Computed values

Task: estimate the PET-OMat-S (machine-learned potential) result for kesterite CdCu₂GeS₄.
Answer: min. optical phonon freq. at Γ (imag. as negative) 63.19 cm^-1

Task: estimate the CHGNet 0.3.0 (machine-learned potential) result for Mo₅Ta (P2/m) (+2% [100] uniaxial strain).
Answer: min. optical phonon freq. at Γ (imag. as negative) 49.96 cm^-1

Q: What does PET-OMAD-S (machine-learned potential) give for PdSb2 (Pnnm) (-1.2% uniaxial strain along [010])?
A: The min. optical phonon freq. at Γ (imag. as negative) is 66.55 cm^-1.

Task: estimate the r2SCAN result for CsFH₂Mg (P4/mmm).
Answer: min. optical phonon freq. at Γ (imag. as negative) 160.7 cm^-1, average ε∞ 3.194, mean long-wavelength refractive index 1.787 and birefringence (ne − no) -0.062

Q: What does HSE06 give for AuPdRhZr (Pmmm)?
A: The min. optical phonon freq. at Γ (imag. as negative) is 109.8 cm^-1.

Task: estimate the PET-OMat-S (machine-learned potential) result for CoGa (P2₁3).
Answer: min. optical phonon freq. at Γ (imag. as negative) 95.20 cm^-1

Task: estimate the PBEsol result for BePb₃S₄ (C2/m).
Answer: min. optical phonon freq. at Γ (imag. as negative) -78.02 cm^-1, average ε∞ 10.56 and mean long-wavelength refractive index 3.249

Q: What does r2SCAN give for Ba2ScNbO6 (C2/m) (on the lattice of Sr2ScNbO6)?
A: The min. optical phonon freq. at Γ (imag. as negative) is 93.97 cm^-1, the average ε∞ is 4.781 and the mean long-wavelength refractive index is 2.187.

Task: estimate the HSE06 result for monoclinic O₃W (P2₁/c) (+1% [010] uniaxial strain) (remark: doubtful: the cells may differ in a second way, such as a distortion that only some of them made, so their differences needn't come from the stated change).
Answer: min. optical phonon freq. at Γ (imag. as negative) 27.29 cm^-1

Q: What does PBEsol give for B₂BaIr₂ (Fddd)?
A: The min. optical phonon freq. at Γ (imag. as negative) is 86.91 cm^-1, the EPC constant λ is 0.240 and the average distance an electron travels between collisions at room temperature is 9.828 nm.

Task: estimate the PBEsol result for AlAs₂Ga₂InN₂ (Pm).
Answer: min. optical phonon freq. at Γ (imag. as negative) 47.09 cm^-1

Q: What does SevenNet-l3i5 (machine-learned potential) give for AuHg₄Zr (P6/mmm)?
A: The min. optical phonon freq. at Γ (imag. as negative) is 26.80 cm^-1.

Task: estimate the r2SCAN result for Ag₂BInSe₄ (I4̄).
Answer: min. optical phonon freq. at Γ (imag. as negative) 18.64 cm^-1, κl,avg (300 K) 0.625 W/m-K, κph ∥ c at room temperature 0.542 W/m-K and average κL at room temperature (isotopically pure) 0.630 W/m-K

Task: estimate the PBEsol result for B₂Ga₂P₅Sb (Cm) (constrained to the Ga₂AlB₂P₅ lattice).
Answer: min. optical phonon freq. at Γ (imag. as negative) 39.78 cm^-1

Task: estimate the r2SCAN result for ScIr2Ga (Fm-3m) (+2% biaxial strain in the (110) plane).
Answer: min. optical phonon freq. at Γ (imag. as negative) 142.9 cm^-1

Q: What does r2SCAN give for Rb2CdO2 (Ibam) (on the lattice of Rb2ZnO2)?
A: The min. optical phonon freq. at Γ (imag. as negative) is 51.18 cm^-1, the average ε∞ is 3.442 and the mean long-wavelength refractive index is 1.855.

Q: What does PBEsol give for CuInPd (P2₁/m)?
A: The min. optical phonon freq. at Γ (imag. as negative) is 85.10 cm^-1, the EPC constant λ is 0.260 and the average distance an electron travels between collisions at room temperature is 17.08 nm.

Task: estimate the r2SCAN result for Fe₆GeSn (P4/mmm) (constrained to the Fe₆AlGe lattice).
Answer: min. optical phonon freq. at Γ (imag. as negative) 148.5 cm^-1

Task: estimate the r2SCAN result for Cl₂CuK (R3̄m) (+2% (0001) biaxial strain, out-of-plane dimension fixed).
Answer: min. optical phonon freq. at Γ (imag. as negative) 82.08 cm^-1, average ε∞ 2.194, mean long-wavelength refractive index 1.481 and birefringence (ne − no) 0.123

Task: estimate the r2SCAN result for InN₂Sc (P4mm).
Answer: min. optical phonon freq. at Γ (imag. as negative) 87.39 cm^-1, κl,avg (300 K) 12.55 W/m-K, 300 K lattice thermal conductivity (LTC) transverse to the c axis 14.41 W/m-K, κph ∥ c at room temperature 8.837 W/m-K and average κL at room temperature (isotopically pure) 12.56 W/m-K

Task: estimate the PBEsol result for Na₂Rb₂S₃SeZr (P1).
Answer: min. optical phonon freq. at Γ (imag. as negative) 43.15 cm^-1, average ε∞ 3.170 and mean long-wavelength refractive index 1.780

Task: estimate the PET-OMat-S (machine-learned potential) result for A15 Fe.
Answer: min. optical phonon freq. at Γ (imag. as negative) 149.7 cm^-1

Task: estimate the r2SCAN result for CrMgO₄ (Cmcm).
Answer: min. optical phonon freq. at Γ (imag. as negative) 133.6 cm^-1, κl,avg (300 K) 9.660 W/m-K and average κL at room temperature (isotopically pure) 9.758 W/m-K

Q: What does PBEsol give for Zn3Al2O6 (R3m)?
A: The min. optical phonon freq. at Γ (imag. as negative) is 60.24 cm^-1, the average ε∞ is 3.987, the κl,avg (300 K) is 12.99 W/m-K, the 300 K lattice thermal conductivity (LTC) transverse to the c axis is 15.60 W/m-K, the κph ∥ c at room temperature is 7.769 W/m-K and the average κL at room temperature (isotopically pure) is 13.55 W/m-K.

Q: What does r2SCAN give for PMCA Cu₂S₄SnZn ((001) in-plane biaxial strain of -2.4%)?
A: The min. optical phonon freq. at Γ (imag. as negative) is 67.35 cm^-1.

Q: What does PBEsol give for AsO₆SbSr (P312)?
A: The min. optical phonon freq. at Γ (imag. as negative) is 126.5 cm^-1, the average ε∞ is 3.525, the mean long-wavelength refractive index is 1.877 and the birefringence (ne − no) is -0.190.

Task: estimate the BLYP result for TiAuGa2 (P4/mmm) (on the lattice of TiAuAl2).
Answer: min. optical phonon freq. at Γ (imag. as negative) 69.78 cm^-1

Task: estimate the PBEsol result for CuZr3N4 (I4/mmm).
Answer: min. optical phonon freq. at Γ (imag. as negative) -77.07 cm^-1

Task: estimate the GFN1-xTB (tight binding) result for Mo2WSe6 (Cm) (at 1 GPa) (remark: doubtful: it relaxed to a cell whose proportions differ from the given one's by over 8%).
Answer: min. optical phonon freq. at Γ (imag. as negative) 83.66 cm^-1

Task: estimate the PBEsol result for Ag2In2Se3Te (C2).
Answer: min. optical phonon freq. at Γ (imag. as negative) 26.69 cm^-1

Task: estimate the PET-OMat-S (machine-learned potential) result for InKO₈W₂ (P3̄m1).
Answer: min. optical phonon freq. at Γ (imag. as negative) 42.84 cm^-1

Q: What does HSE03 give for HKSe (R3m)?
A: The min. optical phonon freq. at Γ (imag. as negative) is 80.31 cm^-1.